{"compound": "PdSeS", "space_group": "Pca21", "system": "(100) surface", "method": "r2SCAN+rVV10", "valence band maximum below the vacuum level [eV]": 5.02}
{"compound": "(1 0 0) Sr3SiO5 surface", "space_group": "P4/ncc, #130", "method": "DFT (r2SCAN)", "valence band maximum below the vacuum level [eV]": 3.57}
{"compound": "HfNb3O6", "space_group": "R-3", "system": "(10-11) surface", "method": "DFT (r2SCAN)", "valence band maximum below the vacuum level [eV]": 4.40}
{"compound": "(10-14) NaSbSe2 surface", "space_group": "R-3m, #166", "method": "DFT (r2SCAN)", "valence band maximum below the vacuum level [eV]": 4.50}
{"compound": "(1 1 0) Bi2O3 surface", "space_group": "Iba2, #45", "method": "r2SCAN+rVV10", "valence band maximum below the vacuum level [eV]": 5.18}
{"compound": "(1 0 0) LiBiS2 surface", "space_group": "Fd-3m, #227", "method": "DFT (r2SCAN)", "valence band maximum below the vacuum level [eV]": 5.07}
{"compound": "GaSi2Se", "space_group": "P-3m1", "system": "(0001) surface", "method": "r2SCAN+rVV10", "valence band maximum below the vacuum level [eV]": 5.53}
{"compound": "(1 0 0) TlCuHfS3 surface", "space_group": "P2_1/m, #11", "method": "DFT (r2SCAN)", "valence band maximum below the vacuum level [eV]": 4.06}